Task: estimate the DFT (r2SCAN) result for Mg9PtAu8Sn5Ge4 (space group I-4m2).
Answer: net magnetization 0.0 μB/atom